DFT results

Compound, Space group, Functional, Remark, Magnetic moment [μB/atom]
NH4Mo3S6·NH3, "P-1, no. 2", r²SCAN+rVV10, -, 0.00
Al2TiO5, Amm2, DFT-r2SCAN, -, 0.00
potassium lanthanum sulfide, "R-3m, no. 166", r²SCAN+rVV10, -, 0.00
HfNbO4, C2/c, DFT-r2SCAN, -, 0.00
CoAg2O2, "R-3m, no. 166", r²SCAN+U+rVV10, -, 0.00
magnesium hafnate, "R3c, no. 161", r²SCAN+U, -, 0.00
TiB3O6, "P63cm, no. 185", DFT-r2SCAN, -, 0.00
Ga6PtK, "P4/nbm, no. 125", DFT-r2SCAN, -, 0.00
Zr2ScBa3O8F, "P4mm, no. 99", DFT-HSE06, -, 0.00
Ca2Ge3O8, R-3c, DFT-r2SCAN, -, 0.00
NiCo8, "I4/mmm, no. 139", DFT-r2SCAN, -, 1.73
V2B5, "C2/m, no. 12", DFT-r2SCAN, -, 0.00
Zr2CuN3, "P63/mmc, no. 194", DFT-r2SCAN, -, 0.00
TaIrO4, "I41md, no. 109", DFT-HSE06, -, 0.00
ordered In1.5Al0.5O3, "Pna21, no. 33", DFT-r2SCAN, -, 0.00
YScN2, R-3m, DFT-r2SCAN, -, 0.00
Hf2Ge2PS, P4/nmm, DFT-r2SCAN, -, 0.00
ReW2Ba2CsO12, "P2/c, no. 13", DFT-r2SCAN, -, 0.00
Hg2Hf2Sc3B8, "P-3m1, no. 164", DFT-r2SCAN, -, 0.00
SnZnCs2Se4, "I-42m, no. 121", r²SCAN+rVV10, -, 0.00
Mg2SnO4, P4122, DFT-r2SCAN, -, 0.00
"silver(I,III) oxide", "P21/c, no. 14", DFT-r2SCAN, -, 0.00
TlIn16Se7S16, Pmm2, HSEsol, -, 0.00
Ti3Hf2RbC4O2, "P-3m1, no. 164", DFT-r2SCAN, -, 0.00
CdI2-type hafnium disulfide, -, r²SCAN+D4, -, 0.00
Tm3CuGeS7, P63, DFT-r2SCAN, 4f moments left out, 0.00
Be3MgTeSe3, "Pmn21, no. 31", DFT-r2SCAN, -, 0.00
zinc silicon nitride, "Pca21, no. 29", DFT-r2SCAN, -, 0.00
ZrMgSm2O6, "P21/c, no. 14", DFT-HSE06, 4f moments left out, 0.00
scandium chromite, "Pnma, no. 62", DFT-r2SCAN, -, 0.00
La8SiTe7, "Fm-3m, no. 225", r²SCAN+rVV10, -, 0.00
lutetium tungstate, "Ia-3d, no. 230", DFT-r2SCAN, -, 0.00